With transition-state theory on HSE06-D3(BJ)//r2SCAN+rVV10, we obtain for the reaction O-H* + HfCp2Cl2 → O-Hf(C5H5)Cl2* + CpH (HfCp2Cl2 = dichlorobis(cyclopentadienyl)hafnium) at a full inhibitor layer of (dimethylamino)trimethylsilane (bound by SiMe3(NMe2) + H* → SiC3H9* + C2H7N; 2.8 per nm²) on a-SiO2 (4.1 OH/nm²) (1.45 nm² cell, gas at 10 Pa) (remark: not checked against measurements; a higher saddle may lie on the way; a spectator ligand has slipped on or left its metal; one patch of a glass that a learned potential made; the slab has a lower form; with estimated vibrations) a log10 k_fwd (k_fwd in s⁻¹, adsorbed reactant) at 250 °C of -28.3.
With transition-state theory on rev-vdW-DF2//r2SCAN+rVV10, we obtain for the reaction [C6H4N3]* + MoO2Cl2 → Cl* + [C6H4N3]MoO2Cl at a full inhibitor layer of benzotriazole (bound by benzotriazole + OH* → C6H4N3* + H2O; 3.6 per nm²) on a-Al2O3 (7.2 OH/nm²) (1.11 nm² cell, gas at 10 Pa) (remark: not checked against measurements; from a constrained structure, not a true saddle; one patch of a glass that a learned potential made; the slab has a lower form; the top may be a constrained point on the way into the layer; with estimated vibrations) a log10 k_fwd (k_fwd in s⁻¹, adsorbed reactant) at 400 °C of -4.4.
Calculations on the reaction [C2H3O2]* + HfI4 → I* + [C2H3O2]HfI3* at a full inhibitor layer of acetic acid (bound by AcOH → C2H3O2* + ½ H2; 7.6 per nm²), less one molecule per cell, on clean Ru(0001) (1.57 nm² cell, gas at 10 Pa) with transition-state theory on optB88-vdW//r2SCAN+rVV10 (remark: not checked against measurements; a higher saddle may lie on the way; from a constrained structure, not a true saddle; the top may be a constrained point on the way into the layer; with estimated vibrations) yield a log10 k_fwd (k_fwd in s⁻¹, adsorbed reactant) at 250 °C of 6.6.
Calculations on the reaction RuO4 → RuO4* (in which the surface's Si-N bond parts) at a full inhibitor layer of octylphosphonic acid (bound by OctPO3H2 + NH2* → PC8H18O3* + NH3; 4.3 per nm²) on amorphous Si3N4 with surface densities of 4.3 NH2 and 4.3 NH per nm² (1.16 nm² cell, gas at 10 Pa) with transition-state theory on optB88-vdW//r2SCAN+rVV10 (remark: not checked against measurements; from a constrained structure, not a true saddle; its edge-sharing tetrahedra may be unusually reactive; one patch of a glass that a learned potential made; the slab has a lower form; with estimated vibrations) yield a log10 k_fwd (k_fwd in s⁻¹, adsorbed reactant) at 250 °C of -40.5.